Computed values

We ran GFN1-xTB (tight binding) on Mo4S5Se3 (Pm) (Pm order with 25% unlike pairs) (remark: doubtful: it relaxed to a cell whose proportions differ from the given one's by over 8%) and found that its calculated smallest direct gap is 1.158 eV.
When RuNbSi (F-43m) is calculated with DFT (PBEsol), the volume is 16.7 Å³ per atom.